Computed values

When In2O(PO4) in P-1 is calculated with derived from AMSET without the carriers' screening of phonons (r2SCAN's bands fitted to HSE06's, with spin-orbit coupling), and from the phonons' Boltzmann equation (r2SCAN+rVV10), the maximum p-type thermoelectric figure of merit at 900 K (κL scaled from 300 K) is 0.062.

When trigonal ZrGe2O6 in P-31m is calculated with derived from AMSET without the carriers' screening of phonons (r2SCAN's bands fitted to HSE06's, with spin-orbit coupling), and from the phonons' Boltzmann equation (r2SCAN+rVV10), the maximum p-type thermoelectric figure of merit at 900 K (κL scaled from 300 K) is 0.060.

We ran derived from AMSET without the carriers' screening of phonons (r2SCAN's bands fitted to HSE06's, with spin-orbit coupling), and from the phonons' Boltzmann equation (r2SCAN+rVV10) on orthorhombic Sb2S3 in Pnma and found that its maximum p-type thermoelectric figure of merit at 900 K (κL scaled from 300 K) is 0.462.

When AlSiCN in P3m1 is calculated with derived from AMSET without the carriers' screening of phonons (r2SCAN's bands fitted to HSE06's, with spin-orbit coupling), and from the phonons' Boltzmann equation (r2SCAN+rVV10), the maximum p-type thermoelectric figure of merit at 900 K (κL scaled from 300 K) is 0.0148.

We ran derived from AMSET without the carriers' screening of phonons (r2SCAN's bands fitted to HSE06's, with spin-orbit coupling), and from the phonons' Boltzmann equation (r2SCAN) on orthorhombic Sn2Zn3O7 in Cmc21 and found that its maximum p-type thermoelectric figure of merit at 900 K (κL scaled from 300 K) is 0.0435.

When Cu2MgSiS4 in Pmn21 is calculated with derived from AMSET without the carriers' screening of phonons (r2SCAN's bands fitted to HSE06's, with spin-orbit coupling), and from the phonons' Boltzmann equation (r2SCAN+rVV10), the maximum p-type thermoelectric figure of merit at 900 K (κL scaled from 300 K) is 0.422.

When tetragonal Zn2OS in I-42d is calculated with derived from AMSET without the carriers' screening of phonons (r2SCAN's bands fitted to HSE06's, with spin-orbit coupling), and from the phonons' Boltzmann equation (r2SCAN), the maximum p-type thermoelectric figure of merit at 900 K (κL scaled from 300 K) is 0.101.

When cristobalite-like GeSe2 in I-42d is calculated with derived from AMSET without the carriers' screening of phonons (r2SCAN's bands fitted to HSE06's, with spin-orbit coupling), and from the phonons' Boltzmann equation (r2SCAN+rVV10), the maximum p-type thermoelectric figure of merit at 900 K (κL scaled from 300 K) is 0.5.

When rhombohedral ordered PbSe0.5S0.5 in R-3m is calculated with derived from AMSET without the carriers' screening of phonons (r2SCAN's bands fitted to HSE06's, with spin-orbit coupling), and from the phonons' Boltzmann equation (r2SCAN+rVV10), the maximum p-type thermoelectric figure of merit at 900 K (κL scaled from 300 K) is 0.873.

We ran derived from AMSET without the carriers' screening of phonons (r2SCAN's bands fitted to HSE06's, with spin-orbit coupling), and from the phonons' Boltzmann equation (r2SCAN+rVV10) on hexagonal BiBa3BO3 in P63/mmc and found that its maximum p-type thermoelectric figure of merit at 900 K (κL scaled from 300 K) is 0.462.

When layered hexagonal MoMgN2 is calculated with derived from AMSET without the carriers' screening of phonons (r2SCAN's bands fitted to HSE06's, with spin-orbit coupling), and from the phonons' Boltzmann equation (r2SCAN), the maximum p-type thermoelectric figure of merit at 900 K (κL scaled from 300 K) is 0.074.

When monoclinic BiLa3S6 in P21/m (temperature: 900, bands: hse06, carriers: holes, doping: 19) is calculated with derived from AMSET without the carriers' screening of phonons (r2SCAN's bands fitted to HSE06's, with spin-orbit coupling), and from the phonons' Boltzmann equation (r2SCAN), the maximum p-type thermoelectric figure of merit at 900 K (κL scaled from 300 K) is 0.407.

When tetragonal MgAg2SiTe4 in I-4 (temperature: 300) is calculated with derived from AMSET without the carriers' screening of phonons (r2SCAN's bands fitted to HSE06's, with spin-orbit coupling), and from the phonons' Boltzmann equation (r2SCAN), the maximum p-type thermoelectric figure of merit at 900 K (κL scaled from 300 K) is 1.991.

We ran derived from AMSET without the carriers' screening of phonons (r2SCAN's bands fitted to HSE06's, with spin-orbit coupling), and from the phonons' Boltzmann equation (r2SCAN) on rhombohedral ordered ZnTe0.5Se0.5 in R3m and found that its maximum p-type thermoelectric figure of merit at 900 K (κL scaled from 300 K) is 0.208.

When rock-salt BaTe in Fm-3m is calculated with derived from AMSET without the carriers' screening of phonons (r2SCAN's bands fitted to HSE06's, with spin-orbit coupling), and from the phonons' Boltzmann equation (r2SCAN+rVV10), the maximum p-type thermoelectric figure of merit at 900 K (κL scaled from 300 K) is 0.213.

We ran derived from AMSET without the carriers' screening of phonons (r2SCAN's bands fitted to HSE06's, with spin-orbit coupling), and from the phonons' Boltzmann equation (r2SCAN) on rhombohedral ordered ZnSe0.8S0.2 in R3m and found that its maximum p-type thermoelectric figure of merit at 900 K (κL scaled from 300 K) is 0.159.